We ran DFT-r2SCAN on MnFeZn$_{4}$ in #123 (+1.6% uniaxial strain along [100], other dimensions held) and found that its min. optical phonon freq. at Γ (imag. as negative) is 83.74 cm⁻¹.
When Zr2PtS6 in P-3m1 is calculated with r²SCAN+D3(BJ), the min. optical phonon freq. at Γ (imag. as negative) is 27.04 cm⁻¹.
We ran DFT-PBEsol on Rb$_{2}$MgCdF$_{6}$ in #225 and found that its min. optical phonon freq. at Γ (imag. as negative) is 70.01 cm⁻¹, its average high-frequency dielectric constant is 2.348, its directionally averaged long-wavelength refractive index is 1.532 and its n$_{e}$ − n$_{o}$ is 0.000.
We ran PET-OMAD-S (machine-learned potential) on RbTaF$_{3}$ in #221 (-1.5% biaxial strain in the (001) plane) and found that its min. optical phonon freq. at Γ (imag. as negative) is 76.11 cm⁻¹.
We ran MACE-MPA-0 (machine-learned potential) on ZnHg3S4 in R3m and found that its min. optical phonon freq. at Γ (imag. as negative) is 22.51 cm⁻¹.
When Ag2CdSnSe4 in I-42m (+4.5% biaxial strain in the (110) plane) is calculated with PET-OMat-S (machine-learned potential), the min. optical phonon freq. at Γ (imag. as negative) is 32.46 cm⁻¹.
We ran DFT-PBEsol on Sc$_{2}$TiN$_{3}$ in #139 and found that its min. optical phonon freq. at Γ (imag. as negative) is 245.2 cm⁻¹.
When NiAgCu3 in Imm2 (-3% biaxial strain in the (001) plane) is calculated with EAM (force field), the min. optical phonon freq. at Γ (imag. as negative) is 85.16 cm⁻¹.